DFT-PBEsol run on Al_Si at the coincidence interface of B20 CoSi(001) with O-terminated α-quartz SiO₂(0001), area per solute 1.54 nm², supercell with 8:7 surface cells, rotation angle 0°, in-plane strains in SiO₂ of 2.9% and 1.8% (remark: not checked against measurements; an idealized interface, with no sites tried inside the SiO2; the partner has distorted; the host has moments that may be an artifact; the interface was relaxed in a higher electronic state) finished: solute binding energy at the most stable site relative to a substitutional site in bulk CoSi, negative if bound = -0.97 eV